DFT results

Formula, System, Functional, Remark, CBM depth below vacuum [eV]
AlNbAs2Br2, "sheet, +0.8% in-plane biaxial strain", DFT-PBE, doubtful, 5.00
PbCl2, "sheet, uniaxial Δa/a0 = +1%, with a the shortest lattice vector", DFT-PBE, -, 4.46
InSe, sheet, r²SCAN+D4, -, 4.22
HfS2, sheet, DFT-PBE, -, 5.09